With r2SCAN+rVV10//rev-vdW-DF2, we obtain for the reaction iPr-amd* → CH3CH(CH3)NC(CH3)NC(CH3)CH3* + H* on Cu(111) (iPr-amd: N,N'-diisopropylacetamidinate) (remark: not checked against measurements) a reaction energy for separately adsorbed reactants and products of 0.49 eV.
Calculations on AlF* + * → Al* + F* on Ru(0001), with * a surface site with rev-vdW-DF2 (remark: this method puts whole depositions too far uphill) yield a reaction energy for separately adsorbed reactants and products of 1.63 eV.